DFT results

formula	symmetry	case	functional	result
monoclinic CsRbGd₂Se₄	P2/m	-	HISS	calculated band gap 2.78 eV
triclinic ordered In₀.₅Al₀.₅Se(010)	P-1	10.1 Å slab	HSE	ionization potential 5.37 eV